Calculated properties

[rev-vdW-DF2] SiClF* ⟶ SiF* + Cl* at the Si-terminated (011) facet of IrSi (lattice constants b < a < c): length of the breaking Si-Cl bond in the transition state = 3.58 angstrom, magnitude of the TS imaginary frequency with the slab atoms held fixed = 129 cm⁻¹, q_Bader(ads) at the TS = 0.24 e, zero-point energy correction to the forward activation energy = -0.02 eV
[transition-state theory on r²SCAN+rVV10] amorphous SiBCN containing 8 atomic percent hydrogen (modeled as Si28B24N54C8H10), reaction Si-N + H2O → Si-OH + H-N of one molecule with one Si-N bond, at one 1.72 Å bond picked as typical, with the attacked Si bonded to 3 N and 1 C, and the leaving N to 1 B and 2 Si at angles of 108° and 117° to the bond (remark: not checked against measurements; the glass is a bond-switching model; other bonds change too; includes the molecule's move from another atom, where it may react more easily; the attacked bond doesn't fully break; no tunnelling or back reaction): log10 of the frequency factor in s⁻¹ at 25 °C, zero-point term included = 14.0, log10 of the frequency factor in s⁻¹ at 400 °C, zero-point term included = 13.5, log10 of the frequency factor in s⁻¹ at 900 °C, zero-point term included = 13.4
[ωB97M-V//r²SCAN+rVV10] amorphous SiO2 with 4.1 OH/nm², reaction Ru(acac)2(CO)2 → Ru(acac)2(CO)* + CO (Ru(acac)2(CO)2 = bis(acetylacetonato)dicarbonylruthenium) at a full inhibitor layer of bis(dimethylamino)dimethylsilane (bound by SiMe2(NMe2)2 + H* → SiC4H12N* + C2H7N; 2.1 per nm²), less one molecule per cell,, 1.45 nm² cell (remark: not checked against measurements; one patch of a glass that a learned potential made; the reference layer relaxed to a lower form; the slab has a lower form): energy of the adsorbed products relative to the separated reactants = -0.07 eV, overall energy change of reaction from isolated reactants to isolated products = 0.19 eV
[r²SCAN] one absorbed water molecule (undissociated or split into a hydroxyl pair) in amorphous InGaZnO4 at a reduced mass density of 4.75 g/cm³, at a site beside a void where it rests at charge 0 as two hydroxyls, with O bonded to Zn at 2.00 Å, In at 2.30 Å, In at 2.51 Å, and O bonded to Zn at 2.01 Å, In at 2.19 Å, Fermi level at the conduction band minimum, against water vapour (remark: a learned potential made the glass; not checked against measurements, and a related check on crystals missed; without dispersion; one site in one model): E_form, charge state 0 = -1.13 eV
[rev-vdW-DF2//r²SCAN+rVV10] amorphous HfO2 with 6.7 OH/nm², reaction O-H* + Ru(tmm)(CO)3 → O-Ru(CO)3(tmm·H)* (Ru(tmm)(CO)3 = tricarbonyl(trimethylenemethane)ruthenium) at a full inhibitor layer of aniline (bound by aniline + OH* → C6H6N* + H2O; 4.2 per nm²), 1.19 nm² cell (remark: not checked against measurements; from a constrained structure, not a true saddle; one patch of a glass that a learned potential made): E_TS − E(separated reactants) = 4.25 eV, activation barrier from the adsorbed state = 4.68 eV, ΔE‡ shift of the TS level by the inhibitor (inhibited − uninhibited, best site on each) = 3.72 eV
[HSE06-D3(BJ)//r²SCAN+rVV10] otherwise hydrogen-terminated Si(111) surface, reaction Si2H6(g) → Si2H5* + H* (dissociative adsorption) at two neighbouring top atoms (bare Si and bare Si), 1.15 nm² cell (remark: not checked against measurements): E_ads before reaction (negative = bound) = -0.45 eV, reaction energy ΔE, separated reactants → product = -2.81 eV
[ωB97M-V//ωB97X-D3(BJ)] gaseous SiCl2(OMe2), name: dichloro(dimethyl ether)silicon: proportion of Si 3p character in the extra electron's orbital at the fragmented anion geometry = 84 %, proportion of Cl 3p character in the extra electron's orbital at the fragmented anion geometry = 13 %, RMS radius of the excess-electron orbital in the fragmented anion = 2.0 angstrom
[ωB97M-V//ωB97X-D3(BJ)] gas-phase reaction SiCl3(CH2CH2CH3) + SiH(NH2)3 → SiHCl2(CH2CH2CH3) + SiCl(NH2)3, second reactant: a molecular model of a hydride on nitride; surface modeled: silicon nitride: Eckart tunnelling correction κ for the highest-energy TS at 100 °C = 1, Eckart tunnelling correction κ for the highest-energy TS at 200 °C = 1, Eckart tunnelling correction κ for the highest-energy TS at 300 °C = 1, Eckart tunnelling correction κ for the highest-energy TS at 400 °C = 1
[ωB97M-V//ωB97X-D3(BJ)] gaseous VH2, name: vanadium dihydride (remark: spin-contaminated): V 3d AO contribution to the ionized MO (vertical ionization) = 98 %, RMS radius of the orbital vacated by vertical ionization = 0.9 angstrom
[rev-vdW-DF2] HNMe2 adsorbed on Mo(110), with half a layer of O in threefold hollows (2×1), coverage 0.89 per nm², intact (remark: not checked against measurements): adsorption energy (negative if bound) = -1.28 eV
[ωB97M-V/C-PCM//B3LYP-D4] Si-N bond-breaking step for H-rich SiN_x:H or polysilazane (cluster model SiH2(NH2)-NHSiH3) reacting with the HF/H3O⁺ pair in water, 3 further explicit waters, etchant at 1 mol/L, its parts already together, associative path (remark: this method missed its lab check; the change with temperature is unreliable; probably overstates the barrier, as another protonated group would leave first; ωB97M-V's Si-N barriers are far below those from measured etch rates): log10 of the reaction rate per bond in 1/s from the Eyring equation at 80 °C with the preassociated etchant complex at 1 M = 9.6
[r²SCAN] gallium phosphide (GaP) (F-43m), P-site Ge at a perfect (undissociated) screw dislocation, Burgers vector 1/2⟨110⟩, line along ⟨110⟩, core structure: glide set, reconstructed with a double period, one defect per 15.4 Å of line: shortest interatomic distance to Ge at the core in charge state -1 = 2.37 angstrom, Löwdin Q(Ge), core site, charge state -1 = -0.04 e, separation between the most favourable binding site and the centre of the dislocation core in charge state -1 = 0.6 angstrom, excess Voronoi volume of its most stable site in the clean dislocation core, for charge state -1 = 1.3 %
[B2GP-PLYP-D3(BJ)//ωB97X-D3(BJ)] dissociative attachment of a free electron to SiH3(NSi2H6) (gas phase, products SiH2(NSi2H6)⁻ and H) (remark: not checked against measurements): thermochemical onset at 0 K = 2.20 eV
[r²SCAN+rVV10//rev-vdW-DF2] reaction Ti(N(CH3)2)4* + H* → Ti(N(CH3)2)3* + HN(CH3)2* on Si-terminated TiSi(210) (axes b < c < a) (remark: this method puts whole depositions too far uphill): surface reaction energy ΔE, each adsorbate in its own cell = -1.31 eV
[HISS] SiO2 on fully strained Si0.75Ge0.25(001) (a_∥ = a_Si), Si dangling bond (backed by two Si and one Ge, a centre of the Pb family) near the interface, 0.9 Å into the Si0.75Ge0.25 from interface 1, Fermi level at the VBM of Si0.75Ge0.25, against H2 molecules (remark: one site in one model; not checked against measurements): formation energy relative to the H-passivated site (q = +1) = 1.39 eV, formation energy relative to the H-passivated site (q = 0) = 1.24 eV, formation energy relative to the H-passivated site (q = -1) = 2.13 eV
[r²SCAN+rVV10] La-Ta co-doped m-Hf0.5Zr0.5O2 (P21/c), 3.12 cat% La and 3.12 cat% Ta, stress-free, one quasi-random Hf15Zr15LaTaO64 cell: average effective coordination number of La = 6.7, average bond distance of La to its bonded neighbors = 2.350 angstrom, average effective coordination number of Hf = 6.7, average bond distance of Hf to its bonded neighbors = 2.130 angstrom, average effective coordination number of Zr = 6.7, average bond distance of Zr to its bonded neighbors = 2.142 angstrom